DFT results

CdAl2Te3Se (space group P1) by r²SCAN+rVV10 → volume 30.6 Å³/atom
AgMg2AlTe4 (space group I-42m) by r²SCAN+rVV10 → distance to the next valence band 0.03 eV